First-principles data

cubic NiPdAl4O8 (space group F-43m, no. 216) was studied in revPBE (remark: doubtful: it includes the strain energy of another functional's geometry), where its alloy formation enthalpy from the Fd-3m parent compounds NiAl2O4 and PdAl2O4 equals 6.560 meV per atom. tetragonal WPt3 (100) (space group I4/mmm, no. 139) (7.8 Å film) was studied in PBEsol, where its N(E) within ~0.2 eV of EF equals 0.639 states/eV per atom. Within PBEsol, tetragonal PdNiGe (001) (space group P4/nmm, no. 129) (6.2 Å film) (remark: doubtful) is found to have a N(E) within ~0.2 eV of EF of 0.066 states/eV per atom. triclinic AlIn3Ga2As6 (space group P1, no. 1) was studied in PBEsol, where its alloy formation enthalpy from the Imm2 parent compounds In2GaAs3 and Al2GaAs3 equals 3.744 meV per atom. A neutral Zr-on-Si antisite (site 2 of 2) in monoclinic SnZrGe2Si2N8 (space group Pm, no. 6) (28-atom cell, from the pure elements) was studied in PBE, where its defect formation enthalpy ΔHf equals 0.15 eV. rhombohedral BiSbSe2Te (space group R3m, no. 160) was studied in r²SCAN+rVV10, where its calculated band-gap energy equals 0.77 eV. In experiments on BiSbSe2Te (phase not stated), the band gap is 0.3 eV (single crystal, approximate, bulk gap of topological insulator). 2H delafossite CuInO2 was studied in PBEsol, where its calculated smallest direct gap equals 0.781 eV. Within r²SCAN, Ba6GaBiO2 (space group P4/mmm) is found to have a N(E) within ~0.4 eV of EF of 0.381 states/eV per atom. Sb-site Ti (6-fold site) in a sheet of Bi2Sb2S3Te3 (1 in 4) was studied in HSE03, where its calculated energy gap between occupied and unoccupied states equals 1.034 eV and its maximum local spin moment equals 0.848 μ_B. trigonal NiTeSe (space group P3m1, no. 156) was studied in WC, where its N(E) within ~0.2 eV of EF equals 0.488 states/eV per atom and its avg. Fermi velocity vF equals 5.252 10⁵ m/s. Within HSE06@PBE, wurtzite BN (11-20) (7.7 Å film) is found to have an electron affinity of 2.08 eV. When BN (cubic, F-43m) is measured, the electron affinity is -0.3 eV. Within BLYP, trigonal NbW2C2N (space group P3m1, no. 156) is found to have a N(E) within ~0.4 eV of EF of 0.194 states/eV per atom. N-site C in delta′-NbN (1 in 18) was studied in LDA (remark: doubtful: it includes the strain energy of another functional's geometry), where its ΔE_sub equals 2.16 eV. monoclinic RbCd4As3 (space group C2/m, no. 12) was studied in PBE (remark: doubtful), where its N(E) within ~0.4 eV of EF equals 0.077 states/eV per atom. Within PBE+D3(BJ), a sheet of NbWS4 (space group Cm) (1 layer) is found to have a workfunction of 5.84 eV. Within PBE, monoclinic NiPt5GeSi5 (space group Pm, no. 6) is found to have a ΔEf of -0.52 eV/atom. Within PBE, monoclinic Y2Ga2AlN5 (space group Cm, no. 8) is found to have a me* of 0.81 m_e. Within PBEsol, hexagonal NbMoB4 (space group P6/mmm, no. 191) is found to have an atomic volume of 8.8 Å3/atom. Within revPBE, rhombohedral AuAg (10-10) (space group R-3m, no. 166) (4.2 Å film) is found to have a calculated band-gap energy of 0.00 eV. A 2D form of O1-CoO2 (space group P-3m1, no. 164) (2 layers) was studied in r²SCAN+D3(BJ), where its N(E) within ~0.2 eV of EF equals 0.653 states/eV per atom, its near-EF spin polarization equals -98.67 % and its maximum local spin moment equals 0.719 μ_B. Within PET-OMAD-S (machine-learned potential), monoclinic HfTiMo2C4 (010) (space group C2/m, no. 12) (4.7 Å film) is found to have a specific surface energy of 3.22 J/m2. Within PBE, tetragonal TeMoO6 (space group P4mm, no. 99) is found to have a unit-cell edge length a of 5.370 Å, a lattice parameter c of 3.888 Å, a calculated density of 4.733 g/cm^3, a mean nearest-neighbour distance of 1.862 Å and a mean Te–neighbor distance (5 nearest neighbors) of 1.919 Å. The (100) surface of Pt2GeSi (space group Pmn21) (7.2 Å film) was studied in PBEsol, where its mean nearest-neighbour distance equals 2.408 Å, its slab thickness between the outermost nuclei equals 5.780 Å and its smallest interatomic separation equals 2.347 Å. A sheet of Sb2Se3 (space group Pnma) (1 layer) was studied in r²SCAN+D3(BJ)-ATM, where its electron affinity equals 4.28 eV. In the lab, Sb2Se3 (Pnma) shows an electron affinity of 4.15 eV.